Computed values

Calculations on Si(OH)3-SiH3 + 2 HF (aqueous Si–Si cleavage, Si cluster model) (microsolvated by 3 additional H2O, c(preassociated etchant) = 1 mol/L, associative path) with ωB97M-V/SMD//B3LYP-D4 (remark: this method missed its lab check) yield a free energy of the pre-reaction complex with respect to the isolated reactants at 25 °C of 24.3 kJ/mol, an activation free energy from the separated reactants to the first transition state (Si–F bond formation) at 25 °C of 58.6 kJ/mol, a ΔG(INT) vs. separated reactants (adduct, 25 °C) of 33.8 kJ/mol, a relative Gibbs free energy of transition state 2 at 25 °C (Si–Si bond cleavage and H transfer, separated reactants taken as zero) of 78.6 kJ/mol and a relative free energy of the product complex (PC) at 25 °C, with the sum of the isolated reactants set to zero of -112.1 kJ/mol.